Calculated properties

When Mg$_6$YLu (#123) is calculated with PET-OMAD-S (machine-learned potential), the bulk modulus B is 41 GPa.